rhombohedral Bi₂GeI₂ in R3̄m, rhombohedral by HSE06+D3 -> formation energy -0.13 eV per atom
Sm3Al3V2O12 in Ia-3d by DFT-r2SCAN -> formation energy -3.36 eV per atom
orthorhombic B₅As₃S₃ in Pna2₁, orthorhombic by r2SCAN+rVV10 -> formation energy -0.25 eV per atom
monoclinic Cd₂TeO₅ in C2/c, monoclinic by DFT-r2SCAN -> formation energy -1.25 eV per atom
YBCO-247 (Ba4Y2Cu7O14) by DFT-r2SCAN -> formation energy -2.00 eV per atom
triclinic Cu₁₄B₁₄PoSe₁₃S₁₄ in P1, triclinic by r2SCANh -> formation energy -0.32 eV per atom
ReNi23Si8 in P4/mmm by DFT-r2SCAN -> formation energy -0.39 eV per atom
In7Ga8SbP16 in C2, no spin by r2SCANh -> formation energy -0.36 eV per atom
hexagonal Hf₁₈Si₁₁N₂₂ in P6̄2m, hexagonal by DFT-r2SCAN -> formation energy -1.40 eV per atom
monoclinic Li₄Sc₃Zr₇Ir₈Cu₃Sn₆Sb₄ in Pm, monoclinic by DFT-r2SCAN -> formation energy -0.83 eV per atom
monoclinic Cs₂SnSe₂S in C2/m, monoclinic by r2SCAN+rVV10 -> formation energy -1.13 eV per atom
monoclinic Lu₁₂Zr₁₀GeSiO₄₂ in Cm, monoclinic by DFT-r2SCAN -> formation energy -3.58 eV per atom
ScIn4O5(OH)Cl4 in P21/m by optB86b-vdW -> formation energy -1.81 eV per atom
tetragonal NaCaMgZrCo₃Si₃ in P4/nmm, tetragonal by r2SCAN+rVV10 -> formation energy -0.50 eV per atom
orthorhombic LiPr₂Ni₂ in Cmmm, orthorhombic by DFT-r2SCAN -> formation energy -0.16 eV per atom
cubic Mg₃Ga₆Al₄Sn₃P₁₆ in P4̄3n, cubic by DFT-r2SCAN -> formation energy -0.52 eV per atom